Simulation summary

Crystal  Space group  Method  Average volume per atom [Å³/atom]
Sr5Ca2Zn2  Cmce  DFT (r2SCAN)  42
LiBa₅GaN₃F₅  #62  DFT (r2SCAN)  18